| Crystal | Symmetry | System | Method | Remark | Result |
|---|---|---|---|---|---|
| mercury tin selenide (HgSnSe) | P3m1, trigonal | - | DFT-PBEsol | without LO-TO splitting | maximum zone-center phonon frequency (no LO-TO splitting) 133 1/cm |
| Ga7P6As | R3m, rhombohedral | - | PBEsol0 | - | calculated Eg^dir 2.749 eV |
| Ca-Mg-Ga compound Ca2Mg3Ga | R-3m, rhombohedral | - | PET-OMat-S (machine-learned potential) | - | V/N 26.0 Å^3/atom |
| Ni-Sn compound NiSn2 | Fm-3m, cubic | - | OFR2 | - | V/N 19.8 Å^3/atom |
| Sc-Pt-Ag-In compound ScPtAgIn | F-43m, cubic | - | MACE-MPA-0 (machine-learned potential) | - | G_VRH 27.58 GPa; E_VRH 76.03 GPa; elastic constant C11 114.7 GPa; elastic constant C12 98.52 GPa; elastic constant C44 58.67 GPa; Hill-averaged Poisson ratio 0.378 |
| CaCu5-type Pt5Sr | - | - | DFT-PBEsol | - | E_f -0.51 eV/atom |
| LaCsS2O8 | P-3m1, trigonal | - | hybrid DFT (HSE06) | - | calculated Eg 6.79 eV |
| T′-La2CuO4 | I4/mmm | +2% biaxial strain in the (001) plane | DFT-PBEsol | - | phonon contribution to the basal-plane electrical resistivity at 300 K 31.88 uOhm cm; λep 0.248; electron mean free path at 300 K 7.946 nm |
| ordered Cd0.75Zn0.25S0.125Se0.875 | P3m1, trigonal | - | Stillinger-Weber (force field) | - | elastic constant C44 26.82 GPa; Hill-averaged Poisson ratio 0.270; aggregate compressional wave velocity VP 4.236 km s⁻¹; aggregate shear-wave velocity VS 2.378 km s⁻¹; Debye temperature (elastic) 266.0 K |
| ordered MgAu2Se2.5S1.5 | P1, triclinic | - | DFT (r2SCAN) | - | E_f -0.47 eV/atom |
| Na2MgGeTe4 | I-4 | - | DFT (r2SCAN) | doubtful: it relaxed to a cell whose proportions differ from the given one's by over 8% | static dielectric constant κ 9.1 |
| W-Ru-Pt compound W2RuPt | Cmmm, orthorhombic | - | rSCAN | - | V/N 14.9 Å^3/atom |
| W-Ir-Al compound W6IrAl | Pm-3, cubic | - | PET-OMat-S (machine-learned potential) | - | lowest optical-branch frequency at the BZ center (negative for an imaginary mode) 98.62 1/cm |
| cesium palladium platinum selenide (Cs2Pd2PtSe4) | Fmmm, orthorhombic | under biaxial strain of +1.5% in the (010) plane | r2SCAN+D3(BJ) | - | strain energy Es 1.455 meV/atom; half-trace of the in-plane stress tensor (compression negative) 0.521 GPa |
| ordered Ca0.5Sr0.5S0.5Te0.5 | R3m, rhombohedral | - | rSCAN | - | mh* (harmonic average over directions) 0.442 m_0 |
| Cd-Y-Ag compound CdY2Ag | P4/mmm, tetragonal | under biaxial strain of -2.4% in the (001) plane | DFT (r2SCAN) | - | ε⊥ (normal to the (001) plane) 3.818 % |
| HgF2 | Fm-3m | - | DFT (LDA) | - | calculated Eg^dir 0.684 eV |
| RbKMgH4 | I4mm | at 15 GPa | SCAN+rVV10 | - | V/N 11.7 Å^3/atom |
| Co-Pd compound CoPd5 | P-62m, hexagonal | under biaxial strain of +1.5% in the (10-10) plane | MEAM (force field) | - | lowest optical-branch frequency at the BZ center (negative for an imaginary mode) 103.9 1/cm |
| hexagonal perovskite Ta4Ba5O15 | - | - | hybrid DFT (HSE06) | without LO-TO splitting | maximum zone-center phonon frequency (no LO-TO splitting) 878 1/cm |
| PtB | C2/m | - | r2SCAN+rVV10 | - | D(E) averaged from about 0.4 eV below to about 0.4 eV above EF 0.255 states/eV per atom |
| Sc-Rh-Cu compound ScRhCu4 | F-43m, cubic | - | DFT (r2SCAN) | - | E_f -0.29 eV/atom |
| 2H-CuAlO2 | P63/mmc | at 12 GPa | DD-RSH-CAM | - | calculated Eg 4.48 eV |
| V-Cr compound VCr3 | Fm-3m, cubic | - | PET-OMAD-S (machine-learned potential) | - | aggregate shear-wave velocity VS 3.088 km s⁻¹; Debye temperature (elastic) 458.8 K |